When an O atom (neighbours Ga at 1.81 Å (which has 4 O), Ga at 1.85 Å (4 O), Zn at 1.96 Å (4 O)) in amorphous InGaZnO4 of low density (4.75 g/cm³) (defect-free, quenched sample 5) is calculated with r²SCAN ΔSCF (remark: not checked against measurements; a learned potential made the glass), the O 1s binding energy relative to the average for oxygen in the defect-free film is 0.36 eV.